DFT results

InAl₃As₄ [P-43m], Cd incorporated on the In sublattice (CdIn), an ordered alloy / HSE06 (remark: not checked against measurements) / highest stable charge 0.00 e / lowest stable charge -1 e
bare InAs(110), surface As atom (bonded to 3 In, and to W of the adsorbate; 0.4 Å below the adsorbate-free surface's top heavy atom) beside the adsorbed product of the step WF6 → WF5* + F*, coverage 0.64 per nm² / r2SCAN on r2SCAN+rVV10 geometries (remark: the product may have lower forms; less sure, as electrons probably drifted into a level that the hole pulls down) / Bader charge of As (with the core hole, counting its charge) -0.80 e
baddeleyite (zirconium(IV) oxide), vacancy–Ga complex (VO–GaZr), charge -2, spin 1/2, on the O site with 3 Zr at a mean 2.09 Å, about C1 symmetry / HSE06 / net spin on all the Ga atoms 0.06 electrons / net spin on all the O atoms 0.29 electrons / net spin on all the Zr atoms 0.65 electrons
rutile TiO2 [P42/mnm], Ni on Ti's site, charge -1, spin 1/2, about C2h symmetry, nucleus: Ti with 6 O at 1.86 to 2.01 Å, 3.53 Å from the atom with the most spin, mean of 4 alike / PBEsol on HSE06 geometries / net spin on the atom (in its Voronoi cell) 0.021 electrons
diamond cubic elemental silicon [Fd-3m], Sn–Au complex (SnSi–AuSi), in its lowest form at each charge / r2SCAN (remark: the spin is unsure) / relaxation volume (charge -1, Fermi level at the valence band top) 13.6 Å³ / relaxation volume (charge -1, Fermi level at the conduction band bottom) 16.4 Å³ / slope of the formation energy with tensile biaxial strain in the (001) plane (charge -1, Fermi level at the valence band top, minimum over orientations) -139 meV/% / slope of the formation energy with tensile biaxial strain in the (001) plane (charge -1, Fermi level at the valence band top, maximum over orientations) -86 meV/% / slope of the formation energy with tensile strain under uniaxial stress along [110] (charge -1, Fermi level at the valence band top, minimum over orientations) -110 meV/% / slope of the formation energy with tensile strain under uniaxial stress along [110] (charge -1, Fermi level at the valence band top, maximum over orientations) 23 meV/%
Ge3N4 [P63/m], β-Si3N4-type structure, in tension along [10-10], other stresses relaxed / r2SCAN (remark: past the peak, where the crystal may have given way) / true tensile stress (at 23.1% tensile strain) 41.2 GPa
(101)-oriented α-cristobalite SiO₂ with a single-silanol surface concentration of 4.9 × 10¹⁴ cm⁻², adsorbed product of the step O-AlEt2* + O3 → O-AlEt(CH2CH2-OOOH)* (earlier: AlEt3 monomer binds at O-H and loses Et as C2H6), coverage 0.61 per nm² / r2SCAN on r2SCAN+rVV10 geometries (remark: the product may have lower forms) / shift of the vacuum level by the adsorbate (relative to the adsorbate-free surface) 0.10 eV
N diffusion along the Σ17 (410)[001] symmetric tilt grain boundary in fcc Cu / RPBE (remark: the same calculation in r2SCAN missed its lab check) / energy of the substitutional N above the most stable state of N there 0.71 eV / energy of the interstitial N above the most stable state of N there 0.00 eV
alpha-aluminum(III) oxide [R-3c], interstitial Fe atom (Feᵢ), in its lowest form at each charge / r2SCAN (remark: the supercell may bias an open shell's anisotropy; not checked against measurements) / lowest principal value of the elastic dipole (positive if it expands the crystal) (charge +3, Fermi level at the valence band top) 7.7 eV / middle principal value of the elastic dipole (positive if it expands the crystal) (charge +3, Fermi level at the valence band top) 7.7 eV / highest principal value of the elastic dipole (positive if it expands the crystal) (charge +3, Fermi level at the valence band top) 47.2 eV
non-crystalline In-Zn oxide of metal composition In:Zn = 1:1, Zn atom (bonded to 4 O at 1.94 to 2.02 Å), defect-free, quenched sample 6 / r2SCAN (remark: such values missed their lab check; a learned potential made the glass) / quadrupole coupling C_Q of ⁶⁷Zn 19.2 MHz / field-gradient asymmetry η 0.28
substitutional nitrogen impurity (N_O) in an amorphous oxide of In and Zn in the atomic ratio 1:2, at an O site originally bonded to Zn at 2.00 Å, In at 2.08 Å, Zn at 2.09 Å, In at 2.09 Å, Fermi level at the conduction band minimum, against ½N2 and ½O2 / HSE06 (remark: a learned potential made the glass; not checked against measurements, and a related check on crystals missed; one site in one model; may include the glass's own relaxation; a lower form of another sort isn't counted) / formation energy (charge -1) 4.04 eV
an extra W atom in amorphous SiO2 of ordinary density, built by bond switching, charge +1, Fermi level at mid-gap, mean over cells' lowest sites / PBEsol on r2SCAN geometries (remark: not checked against measurements; the glass is a bond-switching model; this method may prefer other sites) / solution energy (against bulk W) 6.08 eV / solution energy (against a free W atom) -3.07 eV
InGaZnO₄ (amorphous, low density, 4.75 g/cm³), Ga atom (bonded to 4 O; 3.90 Å from the defect) at interstitial H (charge -1; as a hydroxyl; nearest metals In at 2.5 Å, Zn at 2.7 Å, Zn at 2.7 Å, In at 3.6 Å and Ga at 3.6 Å) / HSE06 on r2SCAN geometries (remark: such values missed their lab check; a learned potential made the glass; metals trap two of the electrons, and in HSE06 such forms are almost never as stable as charge +1; the sign means little, as η is near 1) / quadrupole coupling C_Q of ⁷¹Ga -21.6 MHz
AlHCl(a) → AlH(a) + Cl(a) on the Al-terminated (100) face of NiAl / rev-vdW-DF2 (remark: an earlier saddle may be higher) / Al-Cl distance in the transition state (breaking bond) 3.05 Å / magnitude of the transition state's imaginary frequency (rigid slab) 47 cm-1 / net Bader charge on the adsorbate in the transition state -1.22 e / zero-point correction to the forward barrier -0.01 eV
encounter complex of the gas-phase oxidative addition Rh(Me-amd)(CO)₂ + HF -> RhH(Me-amd)F(CO)₂, singlet; Me-amd: N,N'-dimethylacetamidinate / ωB97X-D3(BJ) / entropy at 298 K and 1 bar relative to the separated reactants -125.7 J/(mol K) / total Hirshfeld charge on the first reactant's atoms 0.16 e
a 6-atom Nb cluster on bare RuAl(110), unreacted with the surface / PBEsol (remark: the same calculation in r2SCAN+rVV10 missed its lab check) / energy of the heaped or upright form less the flat-lying form 0.90 eV
β-trisilicon tetranitride, O–B complex (ON–BSi), on the N site with 3 Si neighbours at a mean 1.73 Å, net spin 0 μB at charge 0 and 1 μB at charge -1 / DD-r2SCAN (remark: one charge is never the lowest (negative U)) / mass-weighted displacement ΔQ between the charge states (0/-1) 1.39 amu^½ Å / largest displacement of an atom between the charge states (0/-1) 0.36 Å
bilayer of GaSe-type Ga2SeTe (Se-Ga-Ga-Te from the bottom) on GaSe-type Ga2SeTe (Te-Ga-Ga-Se from the bottom) midway between AbbA BccB and AbbA CaaC stacking, sites lettered from the bottom, anions in capitals / r2SCAN+rVV10 (remark: not checked against measurements) / energy relative to AbbA BccB stacking 17.80 meV per unit cell / interlayer spacing between the facing atomic planes 3.369 Å
dissociation of adsorbed SiHF₃ into adsorbed SiF₃ and H on Rh(100) / r2SCAN+rVV10//rev-vdW-DF2 (remark: not checked against measurements) / reaction energy (each species adsorbed separately) -1.64 eV
clean Mo(100), recoil ejection of Mo from the surface, kick along the outward normal to the Mo atom, which has 9 Mo-Mo bonds to the surface and is outermost, 0.79 nm² cell at 0 K, one trajectory after a recoil of 6.766 eV / r2SCAN molecular dynamics / force pulling the Mo back (at 15.36 fs) 2.84 eV/Å / force pulling the Mo back (at 32.39 fs) 2.35 eV/Å / force pulling the Mo back (at 48.56 fs) 2.07 eV/Å / force pulling the Mo back (at 71.17 fs) 1.64 eV/Å / force pulling the Mo back (at 98.31 fs) 1.23 eV/Å / force pulling the Mo back (at 125.39 fs) 0.92 eV/Å
wurtzite gallium mononitride, Mn–Ca complex (MnGa–CaGa), net spin 3 μB at charge 0 and 4 μB at charge -1 / HSE06 + one-dimensional multiphonon theory (remark: such values missed their lab check badly, and real capture can be far faster) / direct multiphonon capture cross-section at 300 K (electron capture at charge 0) 5.8e-20 cm² / direct multiphonon capture cross-section at 150 K (electron capture at charge 0) 3.5e-20 cm² / direct multiphonon capture cross-section at 450 K (electron capture at charge 0) 1.4e-19 cm² / direct multiphonon capture coefficient at 300 K (electron capture at charge 0) 1.5e-12 cm³/s / activation energy of the capture cross-section near 300 K (electron capture at charge 0) 0.04 eV
hafnium zirconate [P-1], Rh incorporated on the Zr sublattice (RhZr), an ordered alloy / r2SCAN / distance from the Rh atom to its nearest neighbour, O (charge +2) 1.88 Å / displacement of the Rh atom from the lattice site (charge +2) 0.22 Å / distance from the Rh atom to its nearest neighbour, O (charge -3) 2.00 Å / displacement of the Rh atom from the lattice site (charge -3) 0.90 Å / distance from the Rh atom to its nearest neighbour, O (charge -5) 1.97 Å / displacement of the Rh atom from the lattice site (charge -5) 1.33 Å
monolayer SiS in the SnS structure, relaxed from a polar start / HSE06 on r2SCAN+rVV10 geometries (remark: not checked against measurements; another form is lower than the polar one) / valence band maximum relative to the vacuum above (at Γ) -5.786 eV / conduction band minimum relative to the vacuum above (at 0.83 of the way from Γ to Y) -3.693 eV
diplatinum silicide [I4/mmm], in tension along [001], other stresses relaxed / r2SCAN (remark: past the first instability in r2SCAN) / transverse strain (perpendicular to the load and to [100], at 17.5% tensile strain) -4.0 % / transverse strain (perpendicular to the load and to [100], at 20% tensile strain) -4.4 % / transverse strain (perpendicular to the load and to [100], at 22.5% tensile strain) -4.8 % / transverse strain (perpendicular to the load and to [100], at 25% tensile strain) -5.1 % / transverse strain (perpendicular to the load and to [100], at 27.5% tensile strain) -5.4 % / transverse strain (perpendicular to the load and to [100], at 30% tensile strain) -5.7 %
hexagonal La2O3 [P-3m1], interstitial O, net spin 1 μB at charge +1 and 0 μB at charge 0 / r2SCAN (remark: one charge is never the lowest (negative U); one charge would lose its carrier to a band; from an extrapolated curve; such values missed their lab check) / relaxation energy (charge +1, from the geometry of charge 0) 0.59 eV / Huang Rhys factor (charge +1, from the geometry of charge 0) 27
monoclinic hafnium(IV) oxide [P2₁/c], vacancy–C complex (VO–CO), on the O site with 4 Hf neighbours at a mean 2.20 Å and the O site with 3 Hf neighbours at a mean 2.08 Å, net spin 0 μB at charge +2 and 1 μB at charge +1, in a metastable form at charge +2 / DD-r2SCAN (remark: one charge is never the lowest (negative U); a lower electronic state was found; the carrier changes its orbital on the way; one vibration describes it poorly; from an extrapolated curve; such barriers missed their lab check, and real ones can be far lower) / classical capture barrier from the configuration-coordinate curves (electron capture at charge +2) 0.04 eV
sinoite (disilicon dinitride oxide), B–Al complex (BSi–AlSi), charge 0, spin 1, about C1 symmetry, nucleus: O with 1 B at 1.44 Å and 1 Si at 1.63 Å, 2.42 Å from the atom with the most spin / HSE06 / principal ¹⁷O hyperfine value (smallest in size) -9.73 MHz / principal ¹⁷O hyperfine value (middle in size) -17.9 MHz / principal ¹⁷O hyperfine value (largest in size) -21.0 MHz / core-polarization part of the isotropic ¹⁷O hyperfine coupling 5.00 MHz
clean W(110) surface after addition of 1.2 Cl/nm², recoil ejection of WCl from the surface, kick along the outward normal to the group WCl as a whole with ligands that it shared with its neighbours, which has 10 W-W and 2 Cl-W bonds to the surface and whose W lies 1.91 Å below the highest atom, 0.85 nm² cell at 0 K, one trajectory after a recoil of 11.95 eV / r2SCAN molecular dynamics / magnetic moment within the WCl's atomic spheres (at 16.49 fs) 0.00 μB / magnetic moment within the WCl's atomic spheres (at 34.4 fs) 0.00 μB / magnetic moment within the WCl's atomic spheres (at 53.82 fs) 0.00 μB / magnetic moment within the WCl's atomic spheres (at 74.73 fs) 2.44 μB / magnetic moment within the WCl's atomic spheres (at 100.56 fs) 3.20 μB / magnetic moment within the WCl's atomic spheres (at 135.76 fs) 3.56 μB
InAlP2 [P-4m2], Na on Al's site / r2SCAN with HSE06 band edges + a polaron self-interaction correction / transition level above valence band (-1/-2) 0.85 eV / transition level below conduction band (-1/-2) 1.41 eV
a Si dangling bond (backed by three Si) with added NH2 near the interface of nitrided SiO2 on Si(001), 1.4 Å into the Si from interface 1 / r2SCAN (remark: one site in one model; its depth differs with its charge; this method missed its lab check) / N-H bond length (charge state 0) 1.007 Å / harmonic N-H stretch wavenumber (charge state 0) 3612 cm-1 / anharmonic N-H stretch wavenumber (charge state 0) 3471 cm-1 / harmonic N-D stretch wavenumber (charge state 0) 2640 cm-1 / anharmonic N-D stretch wavenumber (charge state 0) 2564 cm-1
single Ag atom adsorbed on the Au(111) surface at a biaxial tensile strain of 3% / transition-state theory on RPBE with r2SCAN+rVV10's prefactor (remark: not checked against measurements) / rate per path of hopping in the easiest direction (25 °C) 9.1e+10 s⁻¹
amorphous 3:2:1 indium-gallium-zinc oxide, Zn atom (bonded to 5 O; 3.45 Å from the defect) at interstitial H (charge -1; as H on metal; nearest metals Ga at 1.7 Å, Ga at 1.9 Å, Ga at 2.8 Å, Ga at 2.9 Å and In at 3.3 Å) / r2SCAN (remark: such values missed their lab check; a learned potential made the glass; usually not the lowest form at this charge; the sign means little, as η is near 1) / quadrupole coupling C_Q of ⁶⁷Zn -11.4 MHz / field-gradient asymmetry η 0.97